Q: What does MACE-MPA-0 (machine-learned potential) give for SnGe2Si2 (C2/m)?
A: The Debye temperature (elastic) is 310.9 K.

Task: estimate the PBEsol result for GaZnIr2 (#123).
Answer: Debye temperature (elastic) 361.8 K

Task: estimate the PBEsol result for Nb3W2Mo3 (P-1) (remark: doubtful: it relaxed to a cell whose proportions differ from the given one's by over 8%).
Answer: Debye temperature (elastic) 401.6 K

Q: What does PBEsol give for K2SiH6 (#164)?
A: The Debye temperature (elastic) is 415.2 K.

Task: estimate the r2SCAN result for BaLi2SiSSe3 (#8).
Answer: Debye temperature (elastic) 265.9 K

Q: What does SevenNet-0 (machine-learned potential) give for Ga3GdO6 (#12)?
A: The Debye temperature (elastic) is 423.2 K.

Q: What does PET-OMat-S (machine-learned potential) give for NiMg2S2O2 (#65)?
A: The Debye temperature (elastic) is 525.3 K.

Task: estimate the HSE06 result for RbCs3Br4F4 (#38).
Answer: Debye temperature (elastic) 135.8 K

Task: estimate the r2SCAN result for PdLa4PSe2 (#10).
Answer: Debye temperature (elastic) 231.4 K

Q: What does PBEsol give for Sn3Ag8 (#12)?
A: The Debye temperature (elastic) is 188.2 K.

Task: estimate the GFN1-xTB (tight binding) result for In4NPAs2 (#25).
Answer: Debye temperature (elastic) 162.1 K

Q: What does PBEsol give for FeSeS (P21/c)?
A: The Debye temperature (elastic) is 580.4 K.